Within SevenNet-l3i5 (machine-learned potential), LaYRu2Co2B4 (C222, orthorhombic) is found to have a shear sound speed (polycrystalline) of 2.515 km/s and a θD^el of 350.5 K.

Zn4AsPN6 (Cm) was studied in PET-OMAD-S (machine-learned potential), where its shear sound speed (polycrystalline) equals 3.901 km/s and its θD^el equals 582.4 K.

Y2SnTe4 (C2/m) was studied in PBEsol, where its shear sound speed (polycrystalline) equals 1.713 km/s and its θD^el equals 175.1 K.

Within PBEsol, Li4Be4AsP3 (Imm2, orthorhombic) is found to have a shear sound speed (polycrystalline) of 4.375 km/s and a θD^el of 596.4 K.

the hafnium titanium sulfide HfTi2S3 (P-62c, hexagonal) was studied in PET-OMAD-S (machine-learned potential), where its shear sound speed (polycrystalline) equals 3.903 km/s and its θD^el equals 518.6 K.

the hafnium tantalum vanadium carbide Hf2Ta3VC4 (C2, monoclinic) was studied in PET-MAD-S 1.6 (machine-learned potential), where its shear sound speed (polycrystalline) equals 3.236 km/s and its θD^el equals 451.8 K.

the Nb-Ag-Co-Ni compound NbAgCoNi3 (R3m, rhombohedral) was studied in MACE-MPA-0 (machine-learned potential), where its shear sound speed (polycrystalline) equals 3.091 km/s and its θD^el equals 438.7 K.

Within PBEsol, the titanium molybdenum nitride Ti5MoN6 (P-62m, hexagonal) is found to have a shear sound speed (polycrystalline) of 5.528 km/s and a θD^el of 860.3 K.

Within PBEsol, YAgS2 (C2) is found to have a shear sound speed (polycrystalline) of 2.317 km/s and a θD^el of 279.6 K.

Within PBEsol, the sodium actinium lutetium selenide Na2AcLuSe4 (P2/m, monoclinic) is found to have a shear sound speed (polycrystalline) of 1.965 km/s and a θD^el of 216.7 K.

Within PBEsol, the magnesium beryllium oxide MgBe3O4 (Cm, monoclinic) is found to have a shear sound speed (polycrystalline) of 5.336 km/s and a θD^el of 883.2 K.

Within PET-MAD-S 1.6+D3(BJ) (machine-learned potential), AgCuGa2Te2S2 (C2, monoclinic) is found to have a shear sound speed (polycrystalline) of 2.033 km/s and a θD^el of 236.6 K.

Within PBEsol, CaIrRhO6 (P312) is found to have a shear sound speed (polycrystalline) of 2.574 km/s and a θD^el of 369.4 K.

KRbMg3GeP4 (P2, monoclinic) was studied in PET-MAD-S 1.6 (machine-learned potential), where its shear sound speed (polycrystalline) equals 2.509 km/s and its θD^el equals 282.2 K.

TaNb2V2 (Cm) was studied in PET-MAD-S 1.6 (machine-learned potential), where its shear sound speed (polycrystalline) equals 1.752 km/s and its θD^el equals 232.3 K.

Within PBEsol, the Cr-Ir compound Cr7Ir (I4/mmm, tetragonal) (remark: doubtful) is found to have a shear sound speed (polycrystalline) of 3.538 km/s and a θD^el of 518.3 K.

the barium strontium oxide BaSr5O6 (P-62m, hexagonal) was studied in rigid-ion Morse (force field), where its shear sound speed (polycrystalline) equals 2.594 km/s and its θD^el equals 329.9 K.

Within PBEsol, the gold indium telluride AuInTe2 (P1, triclinic) is found to have a shear sound speed (polycrystalline) of 1.257 km/s and a θD^el of 135.0 K.

Within vdW-DF2, CuAgGa4As2Te4 (C222) is found to have a shear sound speed (polycrystalline) of 1.859 km/s and a θD^el of 197.3 K.

Within PBEsol, Y2VAsO8 (I-4m2, tetragonal) is found to have a shear sound speed (polycrystalline) of 3.437 km/s and a θD^el of 486.1 K.

Within SevenNet-l3i5 (machine-learned potential), CdZnSi2Sb2P2 (C2, monoclinic) is found to have a shear sound speed (polycrystalline) of 2.188 km/s and a θD^el of 251.3 K.

Within PBEsol, Sr2CdAsSb (Cmc2_1, orthorhombic) is found to have a shear sound speed (polycrystalline) of 2.109 km/s and a θD^el of 223.7 K.

the tantalum titanium niobium silicide TaTiNb4Si4 (P4/m, tetragonal) was studied in PET-OMat-S (machine-learned potential), where its shear sound speed (polycrystalline) equals 3.861 km/s and its θD^el equals 507.7 K.

Sn2Ge4SiC (Fmm2) was studied in HSE06, where its shear sound speed (polycrystalline) equals 3.198 km/s and its θD^el equals 377.1 K.

Ta8Co2SiGe (P422, tetragonal) was studied in HSE06, where its shear sound speed (polycrystalline) equals 2.686 km/s and its θD^el equals 356.0 K.

the Y-Cu-Pd-In compound Y3CuPd2In3 (P-6, hexagonal) was studied in PET-MAD-S 1.6 (machine-learned potential), where its shear sound speed (polycrystalline) equals 2.100 km/s and its θD^el equals 251.3 K.

Within PET-OMAD-S (machine-learned potential), Zr3PdPt2Zn3In3 (Imm2, orthorhombic) is found to have a shear sound speed (polycrystalline) of 1.622 km/s and a θD^el of 210.5 K.

Within PBEsol, the nickel cobalt antimonide Ni6CoSb (P-6m2, hexagonal) is found to have a shear sound speed (polycrystalline) of 2.845 km/s and a θD^el of 421.7 K.

Cd2BeSeTe2 (Imm2) was studied in PBEsol, where its shear sound speed (polycrystalline) equals 1.812 km/s and its θD^el equals 200.0 K.

Within PET-MAD-S 1.6 (machine-learned potential), NbVB8 (C2/m) is found to have a shear sound speed (polycrystalline) of 7.311 km/s and a θD^el of 1176 K.

Within MACE-MPA-0 (machine-learned potential), the Nb-Ag-Co-Ni compound NbAgCo2Ni2 (Imm2, orthorhombic) is found to have a shear sound speed (polycrystalline) of 3.084 km/s and a θD^el of 438.1 K.

Within PET-OMat-S (machine-learned potential), the Mn-Pt-Ni compound MnPt2Ni9 (P-3m1, trigonal) is found to have a shear sound speed (polycrystalline) of 2.786 km/s and a θD^el of 406.3 K.